Relaxed structures from a DFT study of Ge on Si's site next to In on Si's site in Si (Fd-3m)

They can include metastable forms and reference structures, such as a clean host or a free molecule. Learned potentials proposed many of the starting structures, and made any amorphous part.

A periodic cell (GeInSi214, charge -1), relaxed in HSE06:
216
Lattice="16.3327 0 0 0 0 16.3327 0 -16.3327 0" pbc="T T T"
Si 0.681 -15.652 0.681
Si 6.126 -15.65 0.68
Si 11.569 -15.651 0.681
Si 3.405 -12.929 0.68
Si 8.847 -12.93 0.68
Si 14.29 -12.93 0.681
Si 0.681 -10.207 0.681
Si 6.125 -10.208 0.68
Si 11.569 -10.208 0.68
Si 3.404 -7.485 0.682
Si 8.847 -7.486 0.68
Si 14.289 -7.487 0.68
Si 0.681 -4.764 0.681
Si 6.125 -4.765 0.682
Si 11.568 -4.765 0.68
Si 3.403 -2.041 0.681
Si 8.846 -2.042 0.681
Si 14.291 -2.042 0.681
Si 4.765 -14.29 2.04
Si 10.209 -14.29 2.042
Si 15.652 -14.29 2.041
Si 2.044 -11.56 2.033
Si 7.486 -11.569 2.041
Si 12.929 -11.57 2.042
Si 15.65 -8.856 2.033
Si 4.765 -8.845 2.043
Si 10.208 -8.847 2.041
Si 2.043 -6.125 2.042
Si 7.485 -6.125 2.043
Si 12.929 -6.126 2.04
Si 4.764 -3.403 2.042
Si 10.199 -3.405 2.033
Si 15.652 -3.403 2.042
Si 2.042 -0.68 2.042
Si 7.495 -0.678 2.033
Si 12.929 -0.68 2.041
Si 8.847 -15.65 3.401
Si 14.295 -15.656 3.406
Si 3.405 -15.65 3.401
Si 0.682 -12.912 3.384
Si 6.125 -12.93 3.403
Si 11.571 -12.931 3.403
Si 3.404 -10.207 3.403
Si 8.847 -10.208 3.403
Si 14.289 -10.208 3.401
Si 0.68 -7.505 3.383
Si 6.123 -7.484 3.405
Si 11.569 -7.486 3.403
Si 3.398 -4.759 3.407
Si 8.846 -4.765 3.403
Si 14.289 -4.766 3.401
Si 0.681 -2.042 3.404
Si 6.144 -2.041 3.383
Si 11.551 -2.042 3.384
Si 2.037 -14.265 4.737
Si 15.657 -6.153 4.735
Si 12.904 -3.398 4.737
Si 4.792 -0.685 4.735
Si 7.487 -14.29 4.763
Si 12.932 -14.293 4.765
Si 4.764 -11.568 4.763
Si 10.209 -11.57 4.762
Si 15.652 -11.566 4.76
Si 2.043 -8.847 4.763
Si 7.485 -8.845 4.763
Si 12.929 -8.848 4.763
Si 4.761 -6.122 4.766
Si 10.207 -6.125 4.763
Si 2.038 -3.399 4.772
Si 7.486 -3.403 4.763
Si 10.205 -0.68 4.76
Si 15.655 -0.683 4.771
Si 11.568 -15.656 6.124
Si 0.697 -15.621 6.094
Si 6.126 -15.65 6.122
Si 3.405 -12.929 6.123
Si 8.847 -12.929 6.123
Si 14.295 -12.929 6.124
Si 0.681 -10.208 6.124
Si 6.125 -10.207 6.123
Si 11.568 -10.208 6.123
Si 3.398 -7.481 6.129
Si 8.846 -7.485 6.123
Si 14.289 -7.487 6.122
Si 0.662 -4.796 6.092
Si 6.12 -4.759 6.129
Si 11.568 -4.766 6.123
Si 14.261 -2.058 6.094
Si 3.435 -2.023 6.092
Si 8.847 -2.042 6.124
Si 15.554 -3.502 7.386
Si 2.141 -0.582 7.386
Si 4.79 -14.265 7.49
Si 10.207 -14.29 7.484
Si 15.654 -14.293 7.482
Si 2.042 -11.57 7.485
Si 7.494 -11.56 7.483
Si 12.929 -11.568 7.484
Si 10.199 -8.855 7.483
Si 4.764 -8.847 7.485
Si 15.652 -8.846 7.485
Si 12.904 -6.151 7.49
Si 2.038 -6.116 7.489
Si 7.486 -6.125 7.485
Si 4.755 -3.399 7.489
Si 10.209 -3.403 7.485
Si 7.485 -0.68 7.485
Si 12.932 -0.682 7.482
Si 8.847 -15.652 8.846
Si 3.433 -15.621 8.831
Si 14.245 -15.606 8.844
Si 0.68 -12.931 8.847
Si 6.143 -12.912 8.846
Si 11.548 -12.909 8.847
Si 3.403 -10.208 8.847
Si 8.846 -10.207 8.846
Si 14.291 -10.208 8.846
Si 0.681 -7.484 8.847
Si 6.144 -7.505 8.847
Si 11.551 -7.504 8.846
Si 8.847 -4.764 8.847
Si 14.261 -4.794 8.83
In 0.712 -2.072 8.816
Si 6.123 -2.042 8.847
Si 11.571 -2.041 8.847
Si 3.435 -4.796 8.866
Si 2.045 -14.293 10.206
Si 7.486 -14.29 10.208
Si 12.901 -14.261 10.202
Si 4.767 -11.566 10.208
Si 10.198 -11.559 10.209
Si 15.652 -11.569 10.208
Si 7.495 -8.856 10.21
Si 2.042 -8.846 10.208
Si 12.929 -8.847 10.208
Si 4.792 -6.153 10.203
Si 10.205 -6.128 10.208
Si 15.655 -6.117 10.205
Si 7.485 -3.403 10.208
Si 12.932 -3.406 10.206
Si 4.756 -0.683 10.205
Si 10.208 -0.68 10.208
Si 2.141 -3.502 10.306
Ge 15.573 -0.601 10.287
Si 6.121 -15.656 11.565
Si 11.569 -15.651 11.57
Si 0.684 -15.606 11.615
Si 3.403 -12.929 11.565
Si 8.846 -12.93 11.57
Si 14.29 -12.93 11.57
Si 0.681 -10.208 11.569
Si 6.126 -10.208 11.571
Si 11.569 -10.207 11.57
Si 3.405 -7.487 11.571
Si 8.847 -7.487 11.571
Si 14.295 -7.482 11.565
Si 0.697 -4.794 11.599
Si 6.126 -4.766 11.571
Si 11.568 -4.764 11.565
Si 3.433 -2.058 11.599
Si 8.847 -2.042 11.569
Si 14.245 -2.044 11.615
Si 4.762 -14.293 12.928
Si 10.208 -14.291 12.93
Si 2.043 -11.568 12.931
Si 7.485 -11.57 12.931
Si 12.93 -11.569 12.93
Si 4.765 -8.848 12.931
Si 10.209 -8.846 12.931
Si 15.652 -8.847 12.931
Si 7.487 -6.126 12.931
Si 12.932 -6.123 12.928
Si 10.207 -3.404 12.931
Si 15.654 -3.406 12.928
Si 2.045 -0.682 12.928
Si 7.486 -0.68 12.931
Si 15.658 -14.261 12.959
Si 2.037 -6.151 12.956
Si 4.79 -3.398 12.956
Si 12.901 -0.686 12.959
Si 3.403 -15.656 14.292
Si 8.846 -15.651 14.291
Si 14.29 -15.651 14.291
Si 0.68 -12.909 14.312
Si 6.124 -12.931 14.289
Si 11.57 -12.931 14.29
Si 3.405 -10.208 14.292
Si 8.847 -10.208 14.291
Si 14.29 -10.207 14.291
Si 0.681 -7.504 14.309
Si 6.125 -7.486 14.291
Si 11.571 -7.485 14.289
Si 3.405 -4.765 14.292
Si 8.847 -4.765 14.292
Si 14.295 -4.764 14.292
Si 0.68 -2.041 14.289
Si 6.143 -2.042 14.309
Si 11.548 -2.041 14.312
Si 2.043 -14.29 15.653
Si 7.485 -14.29 15.651
Si 12.93 -14.291 15.652
Si 4.765 -11.57 15.651
Si 10.209 -11.569 15.652
Si 15.651 -11.559 15.662
Si 2.044 -8.855 15.661
Si 7.486 -8.847 15.652
Si 12.929 -8.846 15.651
Si 4.764 -6.125 15.653
Si 10.209 -6.126 15.651
Si 15.652 -6.128 15.655
Si 2.042 -3.403 15.651
Si 7.494 -3.405 15.661
Si 12.929 -3.404 15.653
Si 4.767 -0.68 15.655
Si 10.198 -0.679 15.662
Si 15.652 -0.68 15.652

A periodic cell (GeInSi214, net moment 1 μB), relaxed in HSE06:
216
Lattice="16.3327 0 0 0 0 16.3327 0 -16.3327 0" pbc="T T T"
Si 0.682 -15.651 0.679
Si 11.571 -15.653 0.675
Si 6.137 -15.648 0.689
Si 3.406 -12.926 0.682
Si 8.85 -12.929 0.677
Si 14.292 -12.932 0.675
Si 0.683 -10.201 0.687
Si 6.126 -10.207 0.681
Si 11.568 -10.211 0.677
Si 3.403 -7.484 0.684
Si 8.846 -7.487 0.681
Si 14.287 -7.498 0.688
Si 0.681 -4.766 0.682
Si 6.123 -4.764 0.684
Si 11.565 -4.767 0.682
Si 3.405 -2.042 0.682
Si 8.84 -2.044 0.687
Si 14.29 -2.043 0.679
Si 4.768 -14.287 2.04
Si 10.21 -14.29 2.036
Si 15.653 -14.29 2.039
Si 2.045 -11.564 2.041
Si 7.487 -11.568 2.04
Si 12.93 -11.571 2.036
Si 4.764 -8.845 2.043
Si 10.207 -8.848 2.04
Si 15.651 -8.846 2.042
Si 2.041 -6.122 2.045
Si 7.484 -6.125 2.043
Si 12.926 -6.129 2.04
Si 4.761 -3.402 2.045
Si 10.203 -3.406 2.041
Si 15.651 -3.404 2.04
Si 2.043 -0.679 2.04
Si 7.486 -0.679 2.042
Si 12.929 -0.681 2.039
Si 3.405 -15.648 3.397
Si 8.839 -15.648 3.39
Si 14.288 -15.649 3.398
Si 0.68 -12.923 3.395
Si 6.125 -12.926 3.403
Si 11.568 -12.928 3.396
Si 3.403 -10.204 3.405
Si 8.846 -10.207 3.402
Si 14.288 -10.2 3.39
Si 0.682 -7.49 3.398
Si 6.123 -7.484 3.405
Si 11.565 -7.486 3.403
Si 3.4 -4.761 3.407
Si 8.844 -4.764 3.405
Si 14.287 -4.766 3.397
Si 0.678 -2.039 3.397
Si 6.13 -2.043 3.398
Si 11.562 -2.041 3.395
Si 15.653 -11.547 4.741
Si 10.186 -0.681 4.741
Si 2.044 -14.282 4.754
Si 7.487 -14.287 4.759
Si 12.926 -14.287 4.758
Si 4.764 -11.566 4.764
Si 10.208 -11.569 4.76
Si 2.041 -8.844 4.766
Si 7.484 -8.845 4.763
Si 12.926 -8.848 4.759
Si 4.76 -6.121 4.767
Si 10.205 -6.124 4.764
Si 15.644 -6.138 4.75
Si 2.035 -3.396 4.766
Si 7.483 -3.402 4.766
Si 12.921 -3.405 4.754
Si 4.777 -0.672 4.75
Si 15.65 -0.678 4.757
Si 11.534 -15.651 6.089
Si 0.671 -15.633 6.107
Si 6.13 -15.648 6.123
Si 3.403 -12.927 6.124
Si 8.845 -12.926 6.121
Si 14.29 -12.895 6.089
Si 0.681 -10.206 6.123
Si 6.123 -10.204 6.124
Si 11.565 -10.206 6.121
Si 3.4 -7.482 6.127
Si 8.844 -7.484 6.124
Si 14.287 -7.491 6.123
Si 0.677 -4.784 6.105
Si 6.121 -4.761 6.127
Si 11.566 -4.764 6.124
Si 3.423 -2.037 6.105
Si 8.846 -2.042 6.123
Si 14.273 -2.032 6.107
Si 15.642 -14.243 7.441
Si 15.601 -3.443 7.445
Si 12.882 -0.67 7.441
Si 2.082 -0.629 7.445
Si 4.773 -14.282 7.483
Si 10.204 -14.288 7.48
Si 2.041 -11.568 7.487
Si 7.487 -11.564 7.482
Si 12.927 -11.565 7.48
Si 4.761 -8.844 7.486
Si 10.203 -8.847 7.482
Si 15.651 -8.848 7.484
Si 2.035 -6.122 7.493
Si 7.483 -6.122 7.486
Si 12.921 -6.134 7.483
Si 4.761 -3.396 7.493
Si 10.207 -3.401 7.487
Si 7.488 -0.679 7.484
Si 14.2 -15.561 8.704
Ge 0.807 -2.168 8.72
Si 8.848 -15.651 8.845
Si 0.68 -12.93 8.847
Si 6.132 -12.923 8.847
Si 11.55 -12.911 8.843
Si 3.405 -10.206 8.847
Si 8.84 -10.201 8.844
Si 14.29 -10.209 8.845
Si 0.678 -7.491 8.849
Si 6.129 -7.49 8.845
Si 11.562 -7.493 8.847
Si 8.846 -4.766 8.847
Si 6.13 -2.039 8.849
Si 11.57 -2.041 8.847
Si 3.42 -15.633 8.856
Si 3.423 -4.783 8.851
Si 14.273 -4.781 8.856
Si 7.489 -14.29 10.207
Si 12.911 -14.272 10.187
Si 2.086 -14.243 10.218
Si 10.196 -11.557 10.206
Si 15.654 -11.567 10.206
Si 4.787 -11.547 10.207
Si 2.043 -8.848 10.209
Si 7.486 -8.846 10.209
Si 12.929 -8.849 10.207
Si 4.777 -6.138 10.216
Si 10.186 -6.147 10.207
Si 15.65 -6.131 10.21
Si 7.488 -3.404 10.209
Si 12.882 -3.447 10.218
Si 4.771 -0.678 10.21
Si 10.206 -0.683 10.206
Si 2.082 -3.443 10.259
In 15.59 -0.617 10.27
Si 11.582 -15.663 11.558
Si 6.13 -15.649 11.572
Si 3.439 -12.895 11.57
Si 8.852 -12.932 11.568
Si 14.302 -12.943 11.558
Si 0.682 -10.209 11.57
Si 6.137 -10.2 11.573
Si 11.571 -10.213 11.568
Si 3.405 -7.491 11.573
Si 8.839 -7.498 11.573
Si 14.288 -7.49 11.572
Si 0.671 -4.781 11.588
Si 6.13 -4.765 11.573
Si 11.534 -4.799 11.57
Si 3.42 -2.032 11.587
Si 8.848 -2.043 11.57
Si 0.823 -15.561 11.66
Si 14.2 -2.184 11.66
Si 4.77 -14.287 12.934
Si 10.218 -14.299 12.922
Si 15.673 -14.272 12.949
Si 2.047 -11.564 12.933
Si 7.492 -11.571 12.93
Si 12.938 -11.579 12.922
Si 10.21 -8.853 12.93
Si 4.768 -8.848 12.934
Si 15.653 -8.849 12.931
Si 2.044 -6.134 12.939
Si 7.487 -6.129 12.934
Si 12.926 -6.131 12.934
Si 4.773 -3.405 12.939
Si 10.204 -3.408 12.933
Si 7.489 -0.681 12.931
Si 12.911 -0.701 12.949
Si 15.642 -3.447 12.978
Si 2.086 -0.67 12.978
Si 3.439 -15.651 14.326
Si 8.852 -15.653 14.289
Si 14.302 -15.663 14.278
Si 0.685 -12.911 14.31
Si 6.131 -12.928 14.292
Si 11.575 -12.936 14.285
Si 3.406 -10.206 14.295
Si 8.85 -10.211 14.292
Si 14.292 -10.213 14.289
Si 0.68 -7.493 14.298
Si 6.125 -7.486 14.295
Si 11.568 -7.492 14.292
Si 3.403 -4.764 14.294
Si 8.845 -4.767 14.295
Si 14.29 -4.799 14.326
Si 0.68 -2.041 14.291
Si 6.132 -2.041 14.298
Si 11.55 -2.045 14.31
Si 12.938 -14.299 15.642
Si 10.212 -11.573 15.648
Si 2.047 -14.288 15.656
Si 7.492 -14.29 15.65
Si 4.767 -11.569 15.652
Si 15.654 -11.557 15.664
Si 12.93 -8.853 15.65
Si 2.045 -8.847 15.657
Si 7.487 -8.848 15.653
Si 4.764 -6.124 15.655
Si 10.208 -6.128 15.652
Si 15.653 -6.147 15.674
Si 2.041 -3.402 15.653
Si 7.487 -3.406 15.657
Si 12.927 -3.408 15.656
Si 4.787 -0.681 15.674
Si 10.196 -0.682 15.664
Si 15.654 -0.683 15.654

A periodic cell (GeInSi214, charge -1), relaxed in HSE06:
216
Lattice="16.3327 0 0 0 0 16.3327 0 -16.3327 0" pbc="T T T"
Si 0.682 -15.652 0.679
Si 6.135 -15.65 0.688
Si 11.569 -15.652 0.679
Si 3.405 -12.929 0.681
Si 8.849 -12.93 0.678
Si 14.291 -12.93 0.679
Si 0.683 -10.2 0.688
Si 6.126 -10.208 0.679
Si 11.569 -10.21 0.678
Si 3.404 -7.485 0.679
Si 8.848 -7.486 0.679
Si 14.29 -7.495 0.688
Si 0.682 -4.765 0.68
Si 6.124 -4.765 0.679
Si 11.569 -4.765 0.68
Si 3.404 -2.043 0.68
Si 8.839 -2.044 0.688
Si 14.291 -2.042 0.679
Si 4.765 -14.29 2.041
Si 10.209 -14.29 2.039
Si 15.653 -14.291 2.04
Si 2.044 -11.568 2.04
Si 7.487 -11.57 2.04
Si 12.929 -11.57 2.039
Si 4.765 -8.847 2.041
Si 10.209 -8.847 2.04
Si 15.653 -8.848 2.039
Si 2.044 -6.125 2.04
Si 7.486 -6.125 2.041
Si 12.929 -6.126 2.041
Si 4.764 -3.404 2.04
Si 10.207 -3.405 2.04
Si 15.653 -3.403 2.04
Si 2.043 -0.681 2.04
Si 7.488 -0.681 2.039
Si 12.931 -0.681 2.04
Si 3.405 -15.652 3.401
Si 8.839 -15.65 3.392
Si 14.292 -15.652 3.403
Si 0.682 -12.927 3.398
Si 6.125 -12.93 3.402
Si 11.569 -12.93 3.401
Si 3.404 -10.209 3.403
Si 8.848 -10.208 3.402
Si 14.29 -10.2 3.392
Si 0.683 -7.497 3.391
Si 6.125 -7.486 3.402
Si 11.569 -7.485 3.402
Si 3.403 -4.764 3.402
Si 8.848 -4.765 3.403
Si 14.291 -4.766 3.4
Si 0.681 -2.042 3.402
Si 6.136 -2.044 3.391
Si 11.566 -2.042 3.399
Si 15.652 -11.551 4.744
Si 15.653 -6.146 4.741
Si 4.786 -0.682 4.742
Si 10.19 -0.68 4.744
Si 2.039 -14.291 4.762
Si 7.486 -14.29 4.762
Si 12.929 -14.289 4.762
Si 4.763 -11.571 4.764
Si 10.209 -11.57 4.762
Si 2.044 -8.848 4.763
Si 7.486 -8.847 4.763
Si 12.929 -8.847 4.762
Si 4.764 -6.124 4.763
Si 10.21 -6.124 4.764
Si 2.043 -3.404 4.763
Si 7.487 -3.404 4.763
Si 12.931 -3.4 4.762
Si 15.653 -0.681 4.764
Si 6.127 -15.652 6.122
Si 11.543 -15.657 6.097
Si 0.679 -15.649 6.125
Si 3.402 -12.932 6.125
Si 8.847 -12.93 6.123
Si 14.296 -12.904 6.098
Si 0.682 -10.208 6.123
Si 6.124 -10.209 6.123
Si 11.569 -10.207 6.123
Si 3.403 -7.486 6.124
Si 8.848 -7.485 6.123
Si 14.291 -7.487 6.122
Si 0.675 -4.794 6.094
Si 6.125 -4.764 6.124
Si 11.571 -4.762 6.125
Si 3.433 -2.036 6.094
Si 8.847 -2.043 6.123
Si 14.288 -2.04 6.125
Si 15.65 -3.449 7.438
Si 2.088 -0.677 7.439
Si 4.765 -14.291 7.488
Si 10.207 -14.289 7.483
Si 15.636 -14.261 7.454
Si 2.038 -11.573 7.489
Si 7.487 -11.568 7.483
Si 12.928 -11.568 7.483
Si 4.764 -8.848 7.483
Si 10.207 -8.847 7.483
Si 15.653 -8.848 7.484
Si 2.043 -6.125 7.484
Si 7.487 -6.125 7.483
Si 12.931 -6.126 7.488
Si 4.764 -3.404 7.484
Si 10.213 -3.399 7.489
Si 7.487 -0.681 7.484
Si 12.9 -0.665 7.454
Si 14.193 -15.554 8.748
Si 8.848 -15.652 8.845
Si 3.402 -15.649 8.848
Si 0.678 -12.938 8.849
Si 6.128 -12.927 8.845
Si 3.404 -10.208 8.845
Si 8.839 -10.2 8.844
Si 14.291 -10.209 8.845
Si 0.681 -7.486 8.846
Si 6.136 -7.497 8.844
Si 11.566 -7.489 8.845
Si 8.848 -4.765 8.845
Si 14.289 -4.762 8.847
Ge 0.763 -2.123 8.764
Si 6.125 -2.042 8.846
Si 11.577 -2.039 8.849
Si 11.542 -12.902 8.85
Si 3.433 -4.794 8.852
Si 2.073 -14.261 10.223
Si 7.487 -14.291 10.207
Si 12.899 -14.26 10.188
Si 4.783 -11.551 10.207
Si 10.19 -11.551 10.206
Si 15.653 -11.571 10.207
Si 2.043 -8.848 10.207
Si 7.488 -8.848 10.207
Si 12.931 -8.847 10.207
Si 4.786 -6.146 10.206
Si 10.19 -6.144 10.208
Si 15.653 -6.124 10.207
Si 2.088 -3.449 10.21
Si 7.487 -3.403 10.207
Si 12.9 -3.434 10.223
Si 4.763 -0.681 10.207
Si 10.21 -0.681 10.207
In 15.623 -0.653 10.236
Si 6.124 -15.652 11.568
Si 11.579 -15.656 11.564
Si 3.43 -12.904 11.564
Si 8.848 -12.93 11.569
Si 14.296 -12.939 11.564
Si 0.682 -10.209 11.568
Si 6.135 -10.2 11.57
Si 11.569 -10.209 11.569
Si 3.405 -7.487 11.569
Si 8.839 -7.495 11.57
Si 14.292 -7.485 11.568
Si 0.679 -4.762 11.571
Si 6.127 -4.766 11.569
Si 11.543 -4.79 11.564
Si 3.402 -2.04 11.571
Si 8.848 -2.042 11.568
Si 0.779 -15.554 11.666
Si 14.193 -2.141 11.667
Si 4.765 -14.289 12.931
Si 10.214 -14.296 12.924
Si 2.045 -11.568 12.932
Si 7.488 -11.57 12.93
Si 12.936 -11.574 12.924
Si 4.765 -8.847 12.931
Si 10.209 -8.849 12.93
Si 15.653 -8.847 12.929
Si 2.039 -6.126 12.929
Si 7.486 -6.126 12.931
Si 12.929 -6.126 12.931
Si 4.765 -3.4 12.929
Si 10.207 -3.405 12.931
Si 7.487 -0.681 12.929
Si 15.672 -14.259 12.961
Si 15.637 -3.434 12.96
Si 2.073 -0.664 12.96
Si 12.899 -0.7 12.961
Si 3.43 -15.657 14.317
Si 8.848 -15.652 14.29
Si 14.296 -15.656 14.281
Si 0.677 -12.902 14.318
Si 6.127 -12.93 14.291
Si 11.572 -12.933 14.287
Si 3.405 -10.207 14.291
Si 8.849 -10.21 14.291
Si 14.291 -10.209 14.29
Si 0.682 -7.489 14.293
Si 6.125 -7.485 14.291
Si 11.569 -7.487 14.291
Si 3.402 -4.762 14.288
Si 8.847 -4.765 14.291
Si 14.296 -4.79 14.317
Si 0.678 -2.039 14.282
Si 6.128 -2.043 14.293
Si 11.542 -2.038 14.318
Si 12.936 -14.296 15.646
Si 10.211 -11.571 15.649
Si 4.763 -6.124 15.65
Si 2.038 -3.399 15.647
Si 15.653 -0.681 15.649
Si 2.045 -14.289 15.653
Si 7.488 -14.29 15.651
Si 4.765 -11.57 15.651
Si 15.653 -11.551 15.67
Si 2.044 -8.847 15.653
Si 7.487 -8.847 15.651
Si 12.929 -8.849 15.651
Si 10.209 -6.125 15.651
Si 15.652 -6.144 15.669
Si 7.487 -3.405 15.653
Si 12.928 -3.405 15.653
Si 4.783 -0.68 15.669
Si 10.19 -0.681 15.67
